{"formula": "tetragonal SnPt3La", "sg": "P4mm", "case": "point defect V_La⁰, supercell of 30 atoms", "xc": "HSE06", "D(E) averaged from about 0.4 eV below to about 0.4 eV above EF [states/eV per atom]": 0.332}
{"formula": "HfZrTaS6", "case": "As substituting for S (next to 1 Hf and 2 Zr) in a sheet, 1 in 18", "xc": "PBEsol", "remark": "doubtful", "D(E) averaged from about 0.4 eV below to about 0.4 eV above EF [states/eV per atom]": 0.300}
{"formula": "rhombohedral ordered PdIn0.75Al0.25", "sg": "R3", "case": "point defect V_Al⁰, supercell of 32 atoms", "xc": "HSE06", "D(E) averaged from about 0.4 eV below to about 0.4 eV above EF [states/eV per atom]": 0.321}
{"formula": "trigonal PtSnNbS6", "sg": "P3m1", "case": "point defect Ta_Pt, 1/4 substitution", "xc": "optB88-vdW", "D(E) averaged from about 0.4 eV below to about 0.4 eV above EF [states/eV per atom]": 0.349}
{"formula": "tetragonal Y4SiSe3", "sg": "I4/mmm", "case": "point defect Si_Se⁰ (site 2 of 2), supercell of 32 atoms", "xc": "HSE06", "D(E) averaged from about 0.4 eV below to about 0.4 eV above EF [states/eV per atom]": 0.251}
{"formula": "tetragonal AuSrN", "sg": "P4/nmm", "xc": "HSE06", "D(E) averaged from about 0.4 eV below to about 0.4 eV above EF [states/eV per atom]": 0.223}
{"formula": "hexagonal Ta2CN", "sg": "P-6m2", "case": "point defect S_C, 1/8 substitution", "xc": "HSE06", "D(E) averaged from about 0.4 eV below to about 0.4 eV above EF [states/eV per atom]": 0.359}
{"formula": "tetragonal Co4W", "sg": "I4/m", "xc": "MS0", "D(E) averaged from about 0.4 eV below to about 0.4 eV above EF [states/eV per atom]": 0.510, "spin polarisation in the vicinity of the Fermi level [%]": -43.61, "largest on-site spin moment [μ_B]": 1.385}